{"formula": "gaseous PH2(OEt)", "case": "name: ethoxyphosphine", "xc": "ωB97M-V without VV10//ωB97X-D3(BJ)", "remark": "not checked against measurements", "mean static electronic polarizability [Å³]": 8.65}
{"formula": "gaseous Zr(NEt2)2", "case": "name: bis(diethylamido)zirconium", "xc": "ωB97M-V without VV10//ωB97X-D3(BJ)", "remark": "not checked against measurements; a ground state's spin is unsure; spin-contaminated", "mean static electronic polarizability [Å³]": 30.0}
{"formula": "gaseous ZrCpCl", "case": "name: chloro(cyclopentadienyl)zirconium", "xc": "ωB97M-V without VV10//ωB97X-D3(BJ)", "remark": "not checked against measurements", "mean static electronic polarizability [Å³]": 17.8}
{"formula": "gaseous WMe5", "case": "name: pentamethyltungsten", "xc": "ωB97M-V without VV10//ωB97X-D3(BJ)", "remark": "not checked against measurements", "mean static electronic polarizability [Å³]": 17.3}